Simulation summary

Q: What does r²SCAN+rVV10 give for B2Cd3O6 (R-3c)?
A: The computed band gap is 2.28 eV.

Task: estimate the r²SCAN+rVV10 result for K2AuSb (P63/mmc).
Answer: computed band gap 0.00 eV